{"formula": "MnWP₂", "sg": "P6₃/mmc, hexagonal", "xc": "PET-OMat-S (machine-learned potential)", "elastic modulus C44 [GPa]": 176.6, "ν (Hill average)": 0.224, "isotropic aggregate V_P [km s⁻¹]": 5.867, "transverse wave speed c_T in a polycrystalline solid [km s⁻¹]": 3.500, "elastic Debye temperature θ_D [K]": 482.8}
{"formula": "CdGeGa₂O₅", "sg": "P3m1, trigonal", "xc": "r2SCAN+rVV10", "lattice parameter a [Å]": 3.088, "unit-cell parameter c [Å]": 12.59, "theoretical density [g/cc]": 6.460, "average distance from each atom to its closest neighbor [Å]": 2.114}
{"formula": "Pd₂CdIn₅", "sg": "Amm2, orthorhombic", "xc": "r2SCAN meta-GGA", "N(E) within ~0.2 eV of E_F [states/eV per atom]": 0.339}
{"formula": "CdSbSe₂I", "sg": "C2/m, monoclinic", "xc": "r2SCAN meta-GGA", "mean atomic volume [Å3/atom]": 29.7}
{"formula": "NpPt₂Ge₂", "sg": "I4/mmm, tetragonal", "xc": "rVV10", "remark": "not the ground state; doubtful: it relaxed to a cell whose proportions differ from the given one's by over 8%", "mean atomic volume [Å3/atom]": 19.6}
{"formula": "Nb7Mo", "sg": "I4/mmm", "xc": "DFT-LDA", "theoretical band gap E_g [eV]": 0.00}
{"formula": "Ba₂TaSnO₆", "sg": "P4/mmm, tetragonal", "xc": "MS-PBEl", "mean atomic volume [Å3/atom]": 14.9}
{"formula": "BaSrAg₂O₈", "sg": "P1, triclinic", "xc": "DFT (PBEsol)", "mean atomic volume [Å3/atom]": 14.9}
{"formula": "Hf₂Al", "sg": "Cmcm, orthorhombic", "xc": "MS-PBEl", "theoretical band gap E_g [eV]": 0.00}
{"formula": "K2NaSnOF5", "sg": "I4mm", "xc": "DFT (PBEsol)", "direction-averaged hole mass m_h (harmonic mean) [m0]": 2.736}
{"formula": "Sr₂TiO₃F₂", "sg": "P4/nmm, tetragonal", "xc": "r2SCAN meta-GGA", "electron effective mass [m0]": 0.90}
{"formula": "Pb2CoO2Cl2", "sg": "I4/mmm", "xc": "HSE06 hybrid DFT", "remark": "doubtful: it includes the strain energy of another functional's geometry", "formation energy per atom [eV atom⁻¹]": -1.23}
{"formula": "C₂₆H₁₆O₂", "sg": "P2₁/c, monoclinic", "case": "P = 1.5 GPa", "xc": "rVV10", "direction-averaged hole mass m_h (harmonic mean) [m0]": 1.492}
{"formula": "CsNa2SbSe4", "sg": "I-42m", "case": "-0.8% uniaxial strain along [100]", "xc": "HSE06 hybrid DFT", "mean atomic volume [Å3/atom]": 34.3}
{"formula": "Mo2InC", "sg": "R3m", "xc": "PET-OMAD-S (machine-learned potential)", "bulk elastic modulus [GPa]": 166}
{"formula": "CoNi2Sn8", "sg": "P-1", "xc": "DFT-LDA", "formation energy per atom [eV atom⁻¹]": 0.03}